* InGaZnO4 (P2/m), Sn on In's site next to a vacancy of Ga, Ga and Zn ordered in rows, charge -1, spin 1/2, on the In site with 6 O at a mean 2.19 Å, about C1 symmetry, nucleus: O with 2 Ga at 1.91 Å and 1 Zn at 1.99 Å, 2.59 Å from the atom with the most spin: r2SCAN on HSE06 geometries nuclear quadrupole coupling constant of ¹⁷O 4.46 MHz, spin density integrated over the atom's Voronoi cell 0.049 electrons
* cubic BP, B-site Ti (Ti_B): r2SCAN with HSE06 band edges (remark: a further charge may be stable; this method missed its lab check) upper limit of the stable charge-state range 1 e, minimum stable charge state 0.00 e
* reaction Al(CH3CH(CH2)CH3)2(Cp)* → Al(CH3CH(CH2)CH3)2* + (Cp)* on Al-terminated Al3Ti(110): harmonic transition-state theory on rev-vdW-DF2 (remark: this method missed its lab check on barriers) log10(k_f/s⁻¹) at 200 °C 10.8, log10(k_f/s⁻¹) at 300 °C 11.1, log10(k_f/s⁻¹) at 400 °C 11.3, log₁₀(k_−1/s⁻¹), reverse step, per site with θ = 1 for each reacting adsorbate, T = 300 °C 3.6, log10 γ at 300 °C, γ = reaction probability per gas-surface collision -0.5
* Ir₂Si (Pnma): optB88-vdW//rev-vdW-DF2 Δ_fH at T = 298 K within the harmonic approximation -0.389 eV atom⁻¹
* Al3Sc (Pm-3m), Ge on Sc's site at the coherent twin boundary on (111), a mirror twin, relative to its site in the bulk: PBEsol on rescaled r2SCAN geometries (VASP) (remark: not checked against measurements; the reference site may not be converged) E_seg (0.0 Å from the fault midplane, coordinated by 12 Al) -0.145 eV, E_seg (2.3 Å from the fault midplane, coordinated by 12 Al) -0.162 eV
* R-type MoSe₂ homobilayer midway between the AbA BcB and AbA CaC registries, biaxial strain of +1%, stacking sequence read from the bottom up, capital letters denote anions: optB86b-vdW (remark: not checked against measurements; sensitive to the choice of valence shells) E − E(AbA BcB) 17.61 meV per unit cell, vdW gap d_vdW (atomic plane to atomic plane) 3.269 Å
* m-HfO₂, O-site N next to the O vacancy (N_O–V_O), ground-state configuration in each charge state: DFT-r2SCAN (remark: not checked against measurements) trace of the relaxation volume tensor for q = +1, E_F at the VBM 0.8 Å³, relaxation volume at charge +1, Fermi level at the bottom of the conduction band 1.7 Å³, strain derivative of the defect formation energy, dE_f/dε, for biaxial tension in the (001) plane, q = +1, E_F at the VBM 16 meV/%, dE^f/dε under [100] uniaxial tension, charge state +1, E_F = E_V 12 meV/%
* the reaction CHCHCHCCH* → CHCHCCH* + CH* on Ni/Si-terminated NiSi(010) (axes b < a < c): rev-vdW-DF2 (remark: this method missed its lab check) transition-state energy relative to the adsorbed reactant 1.39 eV
* zinc-blende InP, In-site Ta (Ta_In), neutral defect with 2 unpaired electrons, concentration 1 × 10²⁰ cm⁻³: PBEsol (partly with r2SCAN force constants) + T-matrix and Boltzmann transport (remark: the same calculation in r2SCAN missed its lab check; leaves out scattering by the defect's spin or reorientation; from a small supercell, whose images affect the defect strongly) mean phonon-defect scattering rate τ⁻¹ at 0.5 THz from the force-constant perturbation V_K alone 0.023 ns⁻¹, mean phonon-defect scattering rate τ⁻¹ at 1 THz from the force-constant perturbation V_K alone 0.71 ns⁻¹, mean phonon-defect scattering rate τ⁻¹ at 1.5 THz from the force-constant perturbation V_K alone 14 ns⁻¹, mean phonon-defect scattering rate τ⁻¹ at 2 THz from the force-constant perturbation V_K alone 41 ns⁻¹, mean phonon-defect scattering rate τ⁻¹ at 3 THz from the force-constant perturbation V_K alone 1.6 ns⁻¹
* hydrogenated amorphous silicon carbide (SiC:H) with 42% H (modelled as Si40C44H60), one NH3 molecule, at one cell's bottleneck, centred 1.47 Å from the nearest atom of the undisturbed glass, closest contact H to H 1.69 Å, at the transition state: r2SCAN+rVV10 (remark: the glass is a bond-switching model; a lower path may be missing) maximum guest harmonic frequency in the frozen-host approximation 3600 1/cm, 2nd highest guest harmonic frequency in the frozen-host approximation 3530 1/cm, rigid-host harmonic frequency ω of guest mode 3 (in descending order of frequency) 3430 1/cm, rigid-host harmonic frequency ω of guest mode 4 (in descending order of frequency) 1640 1/cm, rigid-host harmonic frequency ω of guest mode 5 (in descending order of frequency) 1610 1/cm, rigid-host harmonic frequency ω of guest mode 6 (in descending order of frequency) 1120 1/cm
* lanthanum–cerium co-doped tetragonal HfO₂ (P42/nmc), on 12.5% and 6.25% of cation sites respectively, with 3.12% of O sites vacant as compensation, zero external stress, random alloy modelled by one Hf₂₆La₄Ce₂O₆₂ SQS: HSE06 on r2SCAN+rVV10 geometries (remark: not checked against measurements; the polar phase is strongly distorted; the tetragonal cell is distorted, and is tetragonal only on average) HOMO offset relative to the polar orthorhombic Pca2_1 phase, with levels aligned at the anions -0.06 eV, conduction band minimum relative to that of the polar Pca21 phase (aligned at the anions) -0.21 eV
* clean W(110) vs. amorphous SiO₂ with 4.1 OH/nm², initial uptake of isopropoxodimethylaluminium after the inhibitor acetylacetone (enol) (100 Pa; a full layer wherever it stays), p_precursor = 10 Pa: transition-state theory on r2SCAN+rVV10 (no better than guessing on published processes) (remark: this method missed its lab check on sticking probabilities; first steps on ideal surfaces, not a film's selectivity; one patch of a glass that a learned potential made; the limits are for a further step that takes 1 s or no time; the reference surface relaxed to a lower form; the slab has a lower form; this approach missed its lab check on selectivity; uptake on SiO2 may be too high; uptake on W(110) is rough) lower bound on log10(r_uptake on W(110) / r_uptake on SiO₂) at 150 °C -11.6, lower bound on log10(r_uptake on W(110) / r_uptake on SiO₂) at 250 °C -13.2, lower bound on log10(r_uptake on W(110) / r_uptake on SiO₂) at 350 °C -14.2, orders of magnitude by which uptake on W(110) is faster than on SiO₂ at 150 °C, upper limit -10.2, orders of magnitude by which uptake on W(110) is faster than on SiO₂ at 250 °C, upper limit -9.6, orders of magnitude by which uptake on W(110) is faster than on SiO₂ at 350 °C, upper limit -9.1
* 3-atom Al cluster on the bare (001) surface of tetragonal, β-Mo₂N-type W₂N, lowest-energy geometry found, no chemical reaction with the support: RPBE (remark: the same calculation in r2SCAN+rVV10 missed its lab check; the surface is metastable, as it has a lower form) −E_form per atom of the adsorbed cluster, relative to isolated adatoms (positive = stable) 0.04 eV, energy required to detach a single atom from the cluster onto the bare surface as an isolated adatom 0.30 eV, E_form per atom (vs. bulk metal) -0.51 eV, energy released per atom on forming the adsorbed cluster from free gas-phase atoms (positive if exothermic) 3.67 eV
* a 6-atom Ni cluster on monolayer WSe2, lowest form found, unreacted with the surface: r2SCAN+rVV10 (remark: this method missed its lab check) −E_form per atom of the adsorbed cluster, relative to isolated adatoms (positive = stable) 0.37 eV, E_form per atom (vs. bulk metal) 1.89 eV, energy released per atom on forming the adsorbed cluster from free gas-phase atoms (positive if exothermic) 2.96 eV
* Cl-covered Si(001)-2×1, reaction SiH4(g) + Cl* → H* + SiH3Cl(g) (exchange with a surface group; the two bonds swap partners) at a surface Ge atom next to Si, 2.36 nm² cell: ωB97M-V//r2SCAN+rVV10 with a CCSD(T) cluster correction (remark: not checked against measurements; includes a rearrangement after desorption; other bonds change too) overall reaction barrier, maximum energy rise from any state to a subsequent state, including product desorption 1.47 eV
* 180°-twisted SnS₂ bilayer with AbC AcB stacking, biaxial strain of -4%, stacking sequence read from the bottom up, capital letters denote anions: optB86b-vdW (remark: not checked against measurements) valence-band maximum (VBM) vs. vacuum above the slab -6.487 eV, E_CBM w.r.t. the vacuum above the top surface -5.270 eV